Calculations on CH3 adsorbed on Ru(10-15) (1.35 nm² cell) with rev-vdW-DF2 (remark: the surface itself rearranges; a forced packing, past saturation) yield an integral adsorption energy per adsorbate at 14.8 nm⁻² (negative if bound) of -1.36 eV.
Calculations on the PF3 adlayer on the Si-terminated CoSi2(111) surface (1.12 nm² cell) with r2SCAN+rVV10//rev-vdW-DF2 (remark: not checked against measurements) yield an integral adsorption energy per adsorbate at 0.9 nm⁻² (negative if bound) of -1.69 eV, an integral adsorption energy per adsorbate at 1.8 nm⁻² (negative if bound) of -1.68 eV, an integral adsorption energy per adsorbate at 2.7 nm⁻² (negative if bound) of -1.65 eV, an integral adsorption energy per adsorbate at 3.6 nm⁻² (negative if bound) of -1.43 eV and an integral adsorption energy per adsorbate at 4.5 nm⁻² (negative if bound) of -1.25 eV.
With r2SCAN+rVV10//rev-vdW-DF2, we obtain for AlF adsorbed on Rh(211) (1.07 nm² cell) (remark: not checked against measurements; the surface itself rearranges; the slab's lower magnetic state isn't used) an integral adsorption energy per adsorbate at 16.9 nm⁻² (negative if bound) of -4.00 eV.
Calculations on an adlayer of PhMe on Mo(110) (1.12 nm² cell) with RPBE//rev-vdW-DF2 (remark: not checked against measurements) yield an integral adsorption energy per adsorbate at 0.9 nm⁻² (negative if bound) of -0.81 eV, an integral adsorption energy per adsorbate at 1.8 nm⁻² (negative if bound) of -0.64 eV and an integral adsorption energy per adsorbate at 2.7 nm⁻² (negative if bound) of 0.09 eV.
With r2SCAN+rVV10//rev-vdW-DF2, we obtain for the CO* adlayer on Si–Ti-terminated C54-TiSi2(131) (cell axes a < b < c) (1.11 nm² cell) (remark: not checked against measurements) an integral adsorption energy per adsorbate at 0.9 nm⁻² (negative if bound) of -1.93 eV, an integral adsorption energy per adsorbate at 3.6 nm⁻² (negative if bound) of -1.58 eV, an integral adsorption energy per adsorbate at 5.4 nm⁻² (negative if bound) of -1.41 eV, an integral adsorption energy per adsorbate at 7.2 nm⁻² (negative if bound) of -1.38 eV, an integral adsorption energy per adsorbate at 9.0 nm⁻² (negative if bound) of -1.29 eV and an integral adsorption energy per adsorbate at 10.9 nm⁻² (negative if bound) of -1.15 eV.
Calculations on CH3-covered Al-terminated θ-CuAl2(001) (1.46 nm² cell) with RPBE//rev-vdW-DF2 (remark: not checked against measurements; at best metastable in rev-vdW-DF2; may be far too high, as forms that rebuild the surface were set aside) yield an integral adsorption energy per adsorbate at 10.9 nm⁻² (negative if bound) of -1.19 eV.
With r2SCAN+rVV10//rev-vdW-DF2, we obtain for an adlayer of cod on Ir(111) (1.03 nm² cell, cod: 1,5-cyclooctadiene) (remark: not checked against measurements) an integral adsorption energy per adsorbate at 1.0 nm⁻² (negative if bound) of -2.54 eV, an integral adsorption energy per adsorbate at 1.9 nm⁻² (negative if bound) of -2.22 eV, an integral adsorption energy per adsorbate at 2.9 nm⁻² (negative if bound) of -2.08 eV and an integral adsorption energy per adsorbate at 3.9 nm⁻² (negative if bound) of -1.78 eV.
With r2SCAN+rVV10//rev-vdW-DF2, we obtain for an adlayer of iPr-dad on Ni(111) (1.32 nm² cell, iPr-dad: 1,4-diisopropyl-1,4-diazabutadiene) (remark: not checked against measurements; a forced packing, past saturation; its magnetic state may differ from rev-vdW-DF2's) an integral adsorption energy per adsorbate at 3.0 nm⁻² (negative if bound) of -1.24 eV.
Calculations on an overlayer of C6H6 on the Mo/N-terminated (001) surface of β-Mo2N (1.08 nm² cell) with RPBE//rev-vdW-DF2 (remark: not checked against measurements; at best metastable in rev-vdW-DF2) yield an integral adsorption energy per adsorbate at 2.8 nm⁻² (negative if bound) of 0.17 eV.
With RPBE//rev-vdW-DF2, we obtain for PF3* on Si-terminated IrSi(011) (axis setting b < a < c) (1.57 nm² cell) (remark: not checked against measurements; the surface itself rearranges; at best metastable in rev-vdW-DF2; a forced packing, past saturation; lies above a mixture of thinner and denser layers in rev-vdW-DF2) an integral adsorption energy per adsorbate at 5.7 nm⁻² (negative if bound) of 0.03 eV.
With optB88-vdW//rev-vdW-DF2, we obtain for an adlayer of chd on Al-terminated RuAl(100) (1.61 nm² cell, chd: 1,3-cyclohexadiene) (remark: not checked against measurements; a forced packing, past saturation) an integral adsorption energy per adsorbate at 3.1 nm⁻² (negative if bound) of -1.36 eV, an integral adsorption energy per adsorbate at 4.3 nm⁻² (negative if bound) of -0.57 eV, an integral adsorption energy per adsorbate at 5.0 nm⁻² (negative if bound) of -0.17 eV and an integral adsorption energy per adsorbate at 5.6 nm⁻² (negative if bound) of 0.26 eV.
Calculations on an adlayer of AlCl on Al/Rh-terminated RhAl(110) (1.01 nm² cell) with rev-vdW-DF2 (remark: not checked against measurements) yield an integral adsorption energy per adsorbate at 1.0 nm⁻² (negative if bound) of -3.03 eV, an integral adsorption energy per adsorbate at 3.0 nm⁻² (negative if bound) of -3.06 eV, an integral adsorption energy per adsorbate at 4.0 nm⁻² (negative if bound) of -3.05 eV, an integral adsorption energy per adsorbate at 4.9 nm⁻² (negative if bound) of -3.01 eV, an integral adsorption energy per adsorbate at 5.9 nm⁻² (negative if bound) of -2.99 eV and an integral adsorption energy per adsorbate at 6.9 nm⁻² (negative if bound) of -2.94 eV.